Calculated properties

At the HISS level, the (010) facet of Sn<sub>2</sub>Au<sub>3</sub>Pd<sub>4</sub> (space group C2/m) (8.3 Å thin film) (remark: doubtful) shows a density of states within about 0.2 eV of the Fermi level of 0.265 states/eV per atom.

According to r2SCAN, the (010) facet of IrTi<sub>3</sub> (space group Immm) (6.6 Å thin film) has a density of states within about 0.2 eV of the Fermi level of 1.437 states/eV per atom.

According to HISS, the (11-20) facet of AlGaPd<sub>6</sub>Ba<sub>2</sub> (space group R-3) (6.6 Å thin film) has a density of states within about 0.2 eV of the Fermi level of 0.259 states/eV per atom.

According to HSEsol, the (010) facet of In<sub>2</sub>Au<sub>3</sub>Sb (space group Cmcm) (7.4 Å thin film) (remark: doubtful) has a density of states within about 0.2 eV of the Fermi level of 0.392 states/eV per atom.

At the PBEsol level, the (10-11) facet of Sn<sub>3</sub>Pt<sub>2</sub> (space group R-3c) (11.1 Å thin film) (remark: doubtful) shows a density of states within about 0.2 eV of the Fermi level of 0.548 states/eV per atom.

According to r2SCAN, the (010) facet of Zn<sub>3</sub>AuNi (space group P2<sub>1</sub>/m) (7.3 Å thin film) has a density of states within about 0.2 eV of the Fermi level of 0.371 states/eV per atom.

According to r²SCAN+SOC, NbGe (space group P213) has a density of states within about 0.2 eV of the Fermi level of 0.437 states/eV per atom.

According to HISS+SOC, the (110) facet of GaCuGe (space group F-43m) (8.2 Å thin film) has a density of states within about 0.2 eV of the Fermi level of 0.220 states/eV per atom.